Computed values

1. orthorhombic MnNiGe (100) surface (No. 62), top layer Mn, then Ni: r²SCAN sphere-integrated magnetisation of the outermost manganese atoms 3.62 Bohr magnetons
2. titanium cobalt silicide (TiCoSi) (No. 62), (001) facet, top layer Ti, then Si: r²SCAN sphere-integrated magnetisation of the outermost cobalt atoms 1.16 Bohr magnetons
3. Sr2Cu(AsO4)2 (20-1) surface (No. 12), top layer Sr, then O: r²SCAN sphere-integrated magnetisation of the outermost copper atoms 0.68 Bohr magnetons
4. MnP-type FeP (Pnma), (001) surface, ending in P over Fe: r²SCAN sphere-integrated magnetisation of the outermost iron atoms 2.17 Bohr magnetons
5. Sc2V4O9 (P2/c), (001) surface, ending in V over 3 O and Sc: r2SCAN+U sphere-integrated magnetisation of the outermost vanadium atoms 1.27 Bohr magnetons
6. lanthanum copper molybdenum oxide (La4Cu3MoO12) (No. 11), (011) facet, top layer O, then 2 O and La2MoO: r²SCAN sphere-integrated magnetisation of the outermost copper atoms 0.49 Bohr magnetons
7. Ba2CuSi2O7 (P-421m), (201) surface, ending in O (out of SiO) over half a plane of O, half a plane of O, SiO, Si (out of SiO) and 2 Ba: r²SCAN sphere-integrated magnetisation of the outermost copper atoms 0.59 Bohr magnetons
8. gallium vanadium oxide (GaV2O5) (No. 2), (01-1) facet, top layer Ga, then half a layer of O, O and V: r²SCAN sphere-integrated magnetisation of the outermost vanadium atoms 1.19 Bohr magnetons
9. calcium iron nitride (Ca3Fe3N5) (No. 2), (10-1) facet, top layer Ca, then Fe: r²SCAN sphere-integrated magnetisation of the outermost iron atoms 1.81 Bohr magnetons
10. Ca3Cr3(PO4)4 (P-1), (100) surface, ending in Ca over O: r2SCAN+U sphere-integrated magnetisation of the outermost chromium atoms 3.06 Bohr magnetons
11. MnGe2F6 (10-1) surface (No. 14), top layer F, then F and F: r2SCAN+U sphere-integrated magnetisation of the outermost manganese atoms 4.18 Bohr magnetons
12. CoNi5 (P4/mmm), (103) surface, ending in CoNi5 over CoNi5: r²SCAN sphere-integrated magnetisation of the outermost nickel atoms 0.84 Bohr magnetons, sphere-integrated magnetisation of the outermost cobalt atoms 2.03 Bohr magnetons
13. iron aluminum silicide (Fe8Al2Si) (No. 12), (010) facet, top layer Fe8Al2Si, then Fe8Al2Si: r²SCAN sphere-integrated magnetisation of the outermost iron atoms 2.82 Bohr magnetons
14. orthorhombic SrCuO2 (001) surface, top layer SrCuO2, then SrCuO2: r²SCAN sphere-integrated magnetisation of the outermost copper atoms 0.40 Bohr magnetons
15. barium iron oxide (Ba2FeO4) (No. 14), (001) facet, top layer Ba, then O: r2SCAN+U sphere-integrated magnetisation of the outermost iron atoms 3.00 Bohr magnetons
16. SrZnNi(PO4)2 (P-1), (001) surface, ending in Sr over O: r2SCAN+U sphere-integrated magnetisation of the outermost nickel atoms 1.70 Bohr magnetons
17. BaIr2O6 (P-31m), (10-10) surface, ending in half a plane of BaO2 over Ir: r²SCAN sphere-integrated magnetisation of the outermost iridium atoms 0.47 Bohr magnetons
18. La2Fe2I (P63/mmc), (10-13) surface, ending in LaFe over LaFe and I: r2SCAN+rVV10 sphere-integrated magnetisation of the outermost iron atoms 2.69 Bohr magnetons
19. CuMg2V2O8 (P21/c), (001) surface, ending in O (out of VO) over O, V (out of VO) and Mg: r²SCAN sphere-integrated magnetisation of the outermost copper atoms 0.60 Bohr magnetons
20. 2H-NbSe2 (P63/mmc), (0001) surface, ending in Se over Nb: r2SCAN+rVV10 sphere-integrated magnetisation of the outermost niobium atoms 0.55 Bohr magnetons
21. barium vanadium sulfide (010) surface (No. 9), top layer S, then Ba: r²SCAN sphere-integrated magnetisation of the outermost vanadium atoms 0.89 Bohr magnetons
22. B27 iron monoboride (210) surface, top layer B, then Fe: r²SCAN sphere-integrated magnetisation of the outermost iron atoms 2.31 Bohr magnetons
23. CaCuP2O7 (001) surface (No. 14), top layer half a layer of O, then P, O, O, half a layer of O and Cu: r²SCAN sphere-integrated magnetisation of the outermost copper atoms 0.58 Bohr magnetons
24. Rb2NaMnO4 (P21/m), (100) surface, ending in Na over 2 O: r2SCAN+U sphere-integrated magnetisation of the outermost manganese atoms 1.54 Bohr magnetons
25. LaCoB3O7 (221) surface (No. 67), top layer 2 O, then B: r2SCAN+U sphere-integrated magnetisation of the outermost cobalt atoms 2.52 Bohr magnetons
26. niobium chromium boride (Nb3CrB7) (No. 63), (113) facet, top layer B, then NbCrB4: r²SCAN sphere-integrated magnetisation of the outermost chromium atoms 1.78 Bohr magnetons
27. L12 Fe3Ga (110) surface (No. 221), top layer half a layer of Fe, then FeGa: r²SCAN sphere-integrated magnetisation of the outermost iron atoms 2.92 Bohr magnetons
28. Cr3Ga intermetallic (No. 223), (111) facet, top layer half a layer of Cr, then Ga: r²SCAN sphere-integrated magnetisation of the outermost chromium atoms 3.60 Bohr magnetons
29. yttrium iron telluride (Y5Fe2Te2) (No. 63), (021) facet, top layer Y, then Y and YTe: r2SCAN+rVV10 sphere-integrated magnetisation of the outermost iron atoms 2.26 Bohr magnetons
30. zinc chromium nitride (ZnCrN2) (No. 33), (100) facet, top layer ZnCrN2, then ZnCrN2: r²SCAN sphere-integrated magnetisation of the outermost chromium atoms 2.12 Bohr magnetons
31. barium vanadium oxide (BaV4O9) (No. 13), (100) facet, top layer half a layer of Ba, then O: r2SCAN+U sphere-integrated magnetisation of the outermost vanadium atoms 0.66 Bohr magnetons
32. NiSO4 (Cmcm), (110) surface, ending in O over S and 2 O: r2SCAN+U sphere-integrated magnetisation of the outermost nickel atoms 1.68 Bohr magnetons